Simulation summary

zinc blende gallium phosphide, -1% [110] uniaxial strain
functional: r2SCAN meta-GGA
wavenumber of the lowest-lying optical phonon at the Brillouin zone centre (negative if imaginary): 361.6 1/cm

L10 FePd (space group P4/mmm)
functional: MEAM (force field)
wavenumber of the lowest-lying optical phonon at the Brillouin zone centre (negative if imaginary): 128.2 1/cm

3R-molybdenum disulfide, pressure: 6 GPa
functional: GFN1-xTB (tight binding)
wavenumber of the lowest-lying optical phonon at the Brillouin zone centre (negative if imaginary): 255.2 1/cm

CsPbBr2I (space group Amm2, #38)
functional: PET-OMAD-S+D3(BJ) (machine-learned potential)
wavenumber of the lowest-lying optical phonon at the Brillouin zone centre (negative if imaginary): -27.88 1/cm

LiFe2Tl (space group P6_3/mmc, #194)
functional: SevenNet-l3i5 (machine-learned potential)
wavenumber of the lowest-lying optical phonon at the Brillouin zone centre (negative if imaginary): 21.58 1/cm

Ba2IrO4 (space group I4/mmm)
functional: DFT-LDA
wavenumber of the lowest-lying optical phonon at the Brillouin zone centre (negative if imaginary): 99.06 1/cm

VAl (space group P-6m2, #187), ε_biax = +1.5% in the (0001) plane
functional: DFT (PBEsol)
wavenumber of the lowest-lying optical phonon at the Brillouin zone centre (negative if imaginary): 203.7 1/cm

rhombohedral perovskite lanthanum aluminate, ε_biax = +2% in the (0001) plane
functional: DFT-LDA
wavenumber of the lowest-lying optical phonon at the Brillouin zone centre (negative if imaginary): 73.18 1/cm

molybdenum ditelluride, 2D sheet, uniaxial strain ε_xx = +2.4%, x ∥ shortest lattice vector
functional: Stillinger-Weber (force field)
wavenumber of the lowest-lying optical phonon at the Brillouin zone centre (negative if imaginary): 116.7 1/cm

HfSSe (space group P3m1, #156), +3% shear deformation between [0001] and [1-100]
functional: PBE+D3(BJ)
wavenumber of the lowest-lying optical phonon at the Brillouin zone centre (negative if imaginary): 107.2 1/cm

InSbSe3 (space group R3m, #160)
functional: r²SCAN+D3(BJ)
wavenumber of the lowest-lying optical phonon at the Brillouin zone centre (negative if imaginary): 43.71 1/cm

rutile TiO2 (space group P42/mnm), +1.5% biaxial strain in the (001) plane
functional: DFT (PBEsol)
remark: doubtful
wavenumber of the lowest-lying optical phonon at the Brillouin zone centre (negative if imaginary): -58.12 1/cm

cubic ZrO2 (space group Fm-3m)
functional: rev-vdW-DF2
wavenumber of the lowest-lying optical phonon at the Brillouin zone centre (negative if imaginary): 240.1 1/cm

zinc-blende InAs (space group F-43m), +6.75% shear strain between [001] and [110]
functional: DFT (PBEsol)
wavenumber of the lowest-lying optical phonon at the Brillouin zone centre (negative if imaginary): 203.4 1/cm

ordered Sc0.5Al0.5N (space group R-3m, #166), +3% [11-20] uniaxial strain
functional: DFT (PBEsol)
wavenumber of the lowest-lying optical phonon at the Brillouin zone centre (negative if imaginary): 196.5 1/cm

Co6ZrNiGe5 (space group P-6m2)
functional: PET-OMat-S (machine-learned potential)
wavenumber of the lowest-lying optical phonon at the Brillouin zone centre (negative if imaginary): -77.21 1/cm